Computed values

crystal & space group & case & theory & remark & result & lab value \\
\hline
ordered Ga$_{0.5}$Al$_{0.5}$Sb & P3m1 & neutral Sb on the Ga site (site 3 of 3), 36-atom cell & DFT-r2SCAN & doubtful & total spin magnetic moment of the cell 0.222 Bohr magnetons; maximum spin magnetic moment on a single atom 0.021 Bohr magnetons & - \\
Cu$_{2}$HgSe$_{4}$Si & I$\bar{4}$ & - & DFT-PBE & - & a-axis lattice constant 5.723 Å; lattice constant c 11.46 Å & - \\
CuRuTiW & P4mm & (110) surface, 8.8 Å film & DFT-PBEsol & - & work function φ 4.65 eV & - \\
Ni & - & (001) surface, 5.2 Å film & DFT-PBE & doubtful: it includes the strain energy of another functional's geometry & surface formation energy 2.25 J m-2 & Ni (Fm-3m): mean surface energy = 2.28 J/m² (crystal-vapor) \\
Ge$_{2}$Sb$_{2}$Se$_{5}$ & P$\bar{3}$m1 & nanosheet, 1 layer & r2SCAN+rVV10 & - & formation energy from the elements -0.20 eV per atom & - \\
hexagonal close-packed Pb & - & (0001) surface, 11.7 Å film & WC & - & work function φ 3.76 eV & Pb (Fm-3m): work function = 4 eV (approximate value) \\
HfSe$_{2}$ & P6$_{3}$/mmc & nanosheet, 3 layers & PBE+D3(BJ) & - & E$_{vac}$ − E$_{VBM}$ 5.87 eV & - \\
AlH$_{6}$La & R$\bar{3}$m & neutral La monovacancy, 64-atom cell, from the pure elements & DFT-PBE & doubtful: it includes the strain energy of another functional's geometry & E$_{f}$ 9.94 eV & - \\
N$_{6}$TiV$_{2}$W$_{3}$ & Imm2 & - & DFT-PBE & - & formation energy from the elements -0.85 eV per atom & - \\
NiAl & - & (110) film, about 12 Å thick, with Si for the outermost Al & DFT-r2SCAN & - & work function φ 4.99 eV & - \\
D022 Ga$_{3}$Nb & - & (100) surface, 9.4 Å film & optB86b-vdW & - & mean density of states in a window of roughly ±0.2 eV centred on E$_{F}$ 0.484 states/eV per atom & - \\
orthorhombic B$_{2}$Os & - & Os-site Pt, 1 in 8 & DFT-PBEsol & - & energy of substitution 1.63 eV & - \\
In$_{2}$NSb & R3m & (11$\bar{2}$0) surface, 5.8 Å film & DFT-r2SCAN & doubtful & work function φ 4.58 eV & - \\
ordered Mg$_{0.25}$Zn$_{0.75}$O & Pm$\bar{3}$m & - & DFT-PBE & - & a-axis lattice constant 4.313 Å & - \\
NbP & P63/mmc & O substituting for P, 12.5% O & DFT-PBEsol & - & mean density of states in a window of roughly ±0.4 eV centred on E$_{F}$ 0.429 states/eV per atom & - \\
BiGa$_{2}$P & R3m & (11$\bar{2}$0) surface, 4.2 Å film & DFT-PBE & - & electron affinity (EA) 3.64 eV & - \\
CoFe & - & thin (010)-oriented layer, about 8 Å thick ({110} on the underlying cubic axes), with Mn for the outermost Fe & DFT-PBE & - & mean density of states in a window of roughly ±0.2 eV centred on E$_{F}$ 0.898 states/eV per atom; near-E$_{F}$ spin polarization -34.89 %; maximum spin magnetic moment on a single atom 3.375 Bohr magnetons & - \\
HfWO4 & Cmmm & - & DFT-PBE & doubtful: it includes the strain energy of another functional's geometry & formation energy from the elements -2.49 eV per atom & - \\
OTl$_{2}$ & R$\bar{3}$m & nanosheet, 2 layers & r2SCAN+rVV10 & - & electron affinity (EA) 3.86 eV & - \\
BFe & - & thin (001)-oriented layer, about 7 Å thick & DFT (LDA) & - & mean density of states in a window of roughly ±0.2 eV centred on E$_{F}$ 0.828 states/eV per atom; near-E$_{F}$ spin polarization -63.72 %; maximum spin magnetic moment on a single atom 1.535 Bohr magnetons & - \\
AlAs$_{3}$Ga$_{3}$Sb & Cm & (010) surface, 8.2 Å film & DFT-PBEsol & - & E$_{vac}$ − E$_{VBM}$ 4.96 eV & - \\
C$_{2}$Na$_{2}$Pt & P$\bar{3}$m1 & neutral Pt monovacancy, 30-atom cell, from the pure elements & DFT-PBEsol & doubtful: it includes the strain energy of another functional's geometry & E$_{f}$ 1.72 eV & - \\
N$_{2}$OTiZr & Cc & - & DFT-PBE & - & a-axis lattice constant 9.089 Å; lattice constant b 5.415 Å; lattice constant c 5.755 Å; calculated density 5.158 g/cc; average nearest-neighbor distance ⟨d$_{NN}$⟩ 1.966 Å; conventional unit-cell parameter β 123.6 deg & - \\
ordered Ta$_{0.25}$Nb$_{0.75}$ & - & thin (110)-oriented layer, about 12 Å thick & DFT-PBEsol & - & mean density of states in a window of roughly ±0.2 eV centred on E$_{F}$ 1.325 states/eV per atom & - \\